α-cristobalite SiO$_{2}$(101) surface with 4.9 single silanol groups per nm², Al atom (in CH5AlN; bonded to N and C, and to 2 O of the surface) of the adsorbed product of the step O-AlMe2* + NH3 → O-AlMe(NH2)* + CH4 (earlier: AlMe3 monomer binds at O-H and loses Me as CH4), 0.61 nm⁻² coverage / HSE06 ΔSCF on r²SCAN+rVV10 geometries (remark: not checked against measurements; the product may have lower forms) / Al 2p3/2 binding energy shift relative to Al bonded to 3 C in gas-phase trimethylaluminum 0.15 eV
interstitial B at the (101) twin boundary in C54 TiSi2, one solute atom per 0.80 nm², with a the shortest axis and c the longest / PBEsol (remark: not checked against measurements) / E$_{seg}$ at the most stable site, relative to a bulk TiSi$_{2}$ interstitial site (negative = bound) 0.22 eV